First-principles data

polar orthorhombic (Pca21) Hf0.5Zr0.5O2 with Sr on 3.12% of the cation sites and Ta on 6.25% of the cation sites (stress-free, one quasi-random Zr15Hf14Ta2SrO64 cell) was studied in HSE06 hybrid DFT (remark: not checked against measurements), where its unit-cell dimension a equals 5.267 angstrom, its b-axis lattice constant equals 5.052 angstrom and its cell parameter c equals 5.083 angstrom.
Al diffusion along the Σ5 (001) twist grain boundary in fcc Rh was studied in DFT (PBEsol) (remark: the same calculation in r2SCAN missed its lab check), where its Em of the Al–vacancy complex on Rh sites, ∥ [310] equals 0.69 eV, its Em of the Al–vacancy complex on Rh sites, ∥ [-130] equals 0.70 eV, its Em(Al_i) along [310], interstitial or interstitialcy equals 0.69 eV and its Em(Al_i) along [-130], interstitial or interstitialcy equals 0.70 eV.
the gas-phase ion-pair formation e⁻ + AsH(NEtMe)2 → AsH(NEtMe)⁻ + NEtMe⁺ (rearranged) + e⁻ was studied in CCSD(T)//ωB97X-D3(BJ) (remark: not checked against measurements), where its thermochemical threshold at 0 K equals 6.60 eV.
The reaction Si-CH3 + H2S → Si-SH + CH4 of one molecule with one Si-CH3 bond in amorphous organosilicate dielectric (SiCOH) averaging 0.33 methyl groups per silicon atom (simulated as Si30C10O55H30) (pre-reaction complex at one 1.84 Å Si–C bond chosen for a low-energy transition state, attacked Si bonded to 3 O and 1 C, leaving C bonded to 3 H and 1 Si at 109°, 111° and 112° to that bond) was studied in r2SCAN+rVV10 (remark: the glass is a bond-switching model), where its atoms-in-molecules (AIM) charge on the Si undergoing attack equals 3.16 e, its partial charge (Bader) on the leaving C equals -0.79 e, its net Bader charge on the reacting molecule's S equals 0.05 e and its net Bader charge on the transferring H equals -0.02 e.
Within r2SCAN on r2SCAN+rVV10 geometries, a C atom (in C11H10Co2O5; bonded to H, C and 2 Co) of the adsorbed product of the step CCTBA → CO* + C11H10Co2O5* (CCTBA dissociates at its Co-C bond) on clean α-Al2O3(0001) (coverage = 0.73/nm2) (remark: the product may have lower forms) is found to have a Bader charge on C in the ground state of -0.31 e, a Q_Bader of C (final state, incl. core-hole charge) of -1.28 e and a gain in QTAIM electron population of the adsorbate due to the core hole (exaggerates the charge transfer) of 0.16.
The magnesium–silicon complex (Mg_In–Si_In) in bixbyite diindium trioxide (charge +1, spin 1/2, on the In site with 6 O at a mean 2.18 Å and the In site with 6 O at a mean 2.19 Å, about C1 symmetry, nucleus: In with 6 O at 2.12 to 2.29 Å, 2.24 Å from the atom with the most spin) was studied in HSE06 hybrid DFT (remark: a lower, rearranged state exists), where its e²Qq/h of ¹¹⁵In equals 165 MHz, its EFG asymmetry parameter η equals 0.55, its net spin within the atom's Voronoi cell equals -0.005 electrons, its net s-electron spin within the atom's projector augmented-wave sphere equals -0.003 electrons and its site-projected net spin of p character (PAW sphere) equals -0.005 electrons.
The reaction SiH2Cl2(g) → SiHCl2* + H* (dissociative adsorption; SiHCl2 goes to the B atom and H to the Ge atom) at the two atoms of one dimer (bare Ge and bare B) on clean Ge(001)-(2×1) surface (2.56 nm² supercell) was studied in RPBE//r2SCAN+rVV10 (remark: not checked against measurements), where its reaction energy relative to the separated reactants, product at the best site found equals -1.06 eV.
Within r2SCAN-D4/SMD//B3LYP-D4, Cd–S bond scission in Cd(OH)(H2O)2-SH, a molecular model of CdS, via acidic hydrolysis with H3O⁺ in water (3 extra explicit H2O, [etchant] = 1 M, hydrolysis pathway) (remark: this method missed its lab check; the change with temperature is unreliable; the metal has fewer neighbors than in many solids, so may react far more easily than its film; the metal may hold too few waters; ωB97M-V's barriers on metals are below measured ones) is found to have a log₁₀(k_TST/s⁻¹) per bond (80 °C, [etchant] = 1 M) of 5.1 and a log₁₀(k_TST/s⁻¹) per bond (160 °C, [etchant] = 1 M) of 6.5.
Within LDA on r2SCAN+rVV10 geometries, a wurtzite AlN(0001) thin-film capacitor with its top and bottom Nb(111) electrodes shorted together (tFE = 8 cation layers, Nb (bcc) strained to the FE, abrupt interfaces, single domain) (remark: the same calculation in HSE06 missed its lab check; an electrode reconstructed) is found to have an n-type SBH (polarization away from the interface) of 2.12 eV, a Φn (P pointing toward the interface) of 2.29 eV, a hole SBH at the interface on the tail side of the polarization vector of 2.21 eV and a hole injection barrier at the electrode to which the polarization points of 2.04 eV.
decomposition of SiH3CH3* to CH3* + SiH3* on C54-structured TiSi2(111) with Si termination and a precoverage of 8.8 Br/nm² (supercell area of 1.36 nm²) was studied in r2SCAN+rVV10//rev-vdW-DF2 (remark: the same calculation in rev-vdW-DF2 missed its lab check on clean surfaces' barriers; the surface itself rearranges; an adsorbed state may be short-lived; the layer has a lower arrangement that the search missed; the search may have missed a lower arrangement of the layer; may include a further rebuilding of the surface; the layer is metastable; only an estimate, as no saddle converged), where its activation energy from the adsorbed reactant equals 2.37 eV.
Within r2SCAN with a full core hole, an O atom (neighbours Zn at 1.83 Å (which has 3 O), Zn at 1.90 Å (4 O), Zn at 1.98 Å (4 O); 2.98 Å from the defect) at an O vacancy (charge +2; the missing O was bonded to 4 Zn; nearest metals Zn at 1.9 Å, Zn at 2.1 Å, Zn at 2.4 Å, Zn at 3.0 Å and Zn at 3.3 Å) in amorphous Ga-Zn mixed oxide with a molar Ga-to-Zn ratio of 1:2 (remark: such values missed their lab check; a learned potential made the glass) is found to have a defect-induced shift of the same atom's O K-edge onset of -0.58 eV and an O K-edge XAS spectral centroid relative to that of the same atom in the absence of the defect of -0.02 eV.
Within r2SCAN+rVV10//rev-vdW-DF2, SiH3N(CH3)2* → SiH2N(CH3)2* + H* on Ni/Si-terminated NiSi(111) with 0.6 iPr-dad per nm² (1.54 nm² cell, iPr-dad: 1,4-diisopropyl-1,4-diazabutadiene) (remark: the same calculation in rev-vdW-DF2 missed its lab check on clean surfaces' barriers) is found to have an apparent activation energy relative to the gas-phase reactant of -1.48 eV.
An Al atom (bonded to 3 N at 1.86 Å; 2.1 Å from the defect's centre; 0.9 Å into the Al0.25Ga0.75N from the interface at the N face (000-1) of GaN) at an N vacancy (charge +1; 1.6 Å into the Al0.25Ga0.75N from the interface at the N face (000-1) of GaN) in a stack of pseudomorphic Al0.25Ga0.75N on GaN(0001) was studied in PBEsol ΔSCF on HSE06 geometries (remark: atoms' shifts narrowly missed their lab check; one small model of the interface; the alloy is an ordered stand-in; the frozen core made Al's shifts 12% off in test molecules), where its Al 2p chemical shift relative to the same atom in the absence of the defect equals 0.72 eV, its Al 2p chemical shift due to initial-state effects, relative to the same atom in the defect-free system equals 1.07 eV and its final-state (screening) contribution to the Al 2p binding energy shift relative to the same atom in the defect-free structure equals -0.35 eV.
inward diffusion of F at the Ni-terminated δ-Ni2Si(100) surface (axes b < a < c, the most weakly bound atom of an adsorbed layer of 9.6 F atoms/nm² (5 per cell), with the others left on the surface, from its most stable site on the surface to that up to 2.15 Å deep) was studied in r2SCAN+rVV10 on rescaled rev-vdW-DF2 geometries (remark: not checked against measurements; the layer reconstructs the surface, and other reconstructions may be lower; metastable, as a structure with another adatom moved lies lower; the saddle leads to a state with another adatom moved), where its overall energy barrier without zero-point correction equals 2.90 eV.
A rhodium atom occupying a carbon lattice site in hafnium(IV) carbide (#225) (element-rich limits at μi = μi(pure element) or where a vacancy formation energy reaches zero, other compounds neglected) was studied in r2SCAN meta-GGA (remark: not checked against measurements), where its Rh impurity formation energy in the Hf-rich limit, referenced to bulk Rh equals 3.47 eV and its Rh impurity formation energy in the C-rich limit, referenced to bulk Rh equals 4.91 eV.
Within LDA on r2SCAN+rVV10 geometries, a shorted capacitor of wurtzite Zn0.67Mg0.33O (0001) between Mo(110) electrodes (8 cation planes thick, ordered alloy with zigzag chains of the rarer cation, bcc Mo strained to fit the film, single domain) (remark: the same calculation in r2SCAN+rVV10 missed its lab check; the electrode is strained by up to 5.3%; an interface reacted; carriers spilled into the film in r2SCAN+rVV10, so barriers and fields reflect a pinned band edge, not the interface; includes any change in the interface's bonding) is found to have a Φn(P away from electrode) − Φn(P toward electrode) of -0.51 eV.
wurtzite CdS (P63mc) with Al on 6.25% of the Cd sites (1.2×10²¹ cm⁻³) (periodic array of neutral dopants, at the undoped r2SCAN+rVV10 lattice, no spin-orbit coupling) was studied in TASK on r2SCAN geometries (remark: not checked against measurements), where its EF − E_CBM of the pure host at equal electron concentration with a homogeneous compensating background charge equals 1.227 eV.
Within PBEsol ΔSCF on r2SCAN+rVV10 geometries, an F atom (bonded to W; F-W 1.83 Å; one of 4 alike) of intact adsorbed WF6 on fluorinated monoclinic HfO2(-111), with 18.3 F per nm² (coverage 0.76 per nm²) (remark: its lab check passed, but had no case like this; the surface is metastable, as it has a lower form; a bond of the surface opens) is found to have a F 1s BE (vs. E_vac of the adsorbate-free surface, one-point calibration to experiment) of 693.15 eV.
polar orthorhombic (Pca21) Hf0.5Zr0.5O2 with Sr on 6.25% of the cation sites and compensating vacancies on 3.12% of the O sites ((111) film at -2% biaxial strain, one quasi-random Hf15Zr15Sr2O62 cell, uniform polarization reversal with oxygen crossing the cation planes, through Pbcm) was studied in DFT (PBEsol) (remark: the same calculation in r2SCAN+rVV10 missed its lab check; real films switch at far lower fields), where its homogeneous-switching coercive field from the path's steepest slope, forward equals 15.4 MV/cm and its intrinsic Ec from the steepest slope of the path (backward) equals 18.0 MV/cm.
A surface Ga atom (bonded to H and 3 O; 0.2 Å below the adsorbate-free surface's top heavy atom) beside reacted SiHMe3 (split into C3H9Si (on O) and H (on Ga)) on bare (010) face of beta-Ga2O3 (coverage = 0.73/nm2) was studied in HSE06 ΔSCF on r2SCAN+rVV10 geometries (remark: its lab check passed, but had no case like this; the surface is metastable, as it has a lower form; its calibration, in a metal, may not carry over; other products may be lower), where its Ga 2p3/2 BE (vs. E_vac of the adsorbate-free surface, one-point calibration to experiment) equals 1122.70 eV.
Within r2SCAN+rVV10, the etch step (*Si)3Si(CH3) + HBr(g) → (*Si)2SiBr(CH3) + *SiH (HBr breaking the Si-Si back bond) on CH3-passivated Si(111) with one CH3 per outermost Si atom (cell area 1.15 nm²) is found to have a vibrational zero-point correction to ΔE_ads of the unreacted molecule of 0.02 eV and a change in zero-point energy from the separated reactants to the product of 0.11 eV.
Bi at the Σ11 (332)[1-10] symmetric tilt grain boundary in bcc Mo (substituting on the most compressed Mo site, one solute atom per 0.93 nm²) was studied in r2SCAN meta-GGA (remark: this method missed its lab check), where its E_seg vs. substitutional solute in bulk Mo (E_seg < 0: segregation favored) equals 0.15 eV.
Within rev-vdW-DF2, Ni(CH2CHCH2)2* → Ni(CH2CHCH2)(CH2CCH2)* + H* on Si-terminated NiSi2(111) with 15.6 Si/nm² preadsorbed (supercell area of 1.15 nm²) (remark: the barrier may be too low, as DFT didn't follow the whole path) is found to have a TS C···H distance (bond cleavage) of 1.81 angstrom, a ν‡ (magnitude of the imaginary frequency, fixed slab) of 563 cm⁻¹, a net charge on the adsorbate at the saddle point (Bader partitioning) of -0.78 e and a ΔZPE‡ (forward) of -0.15 eV.
Within r2SCAN meta-GGA, K_i diffusion in disilicon dinitride oxide (#36) (path: the lowest for long-range travel along one line, charge +1) (remark: not checked against measurements) is found to have an Em(ΔV/V0 = -1.5%, hydrostatic strain) of 0.916 eV, an Em(ΔV/V0 = +1.5%, hydrostatic strain) of 0.881 eV, a diffusion barrier at -2% equibiaxial strain in the (001) plane of 0.967 eV, a diffusion barrier at +2% equibiaxial strain in the (001) plane of 0.837 eV, a migration energy at -1% strain under uniaxial stress along [100] of 0.882 eV and a migration energy at +1% strain under uniaxial stress along [100] of 0.918 eV.